Calculated properties

1. CaZnP (C2/m): mBEEF calculated smallest direct gap 1.185 eV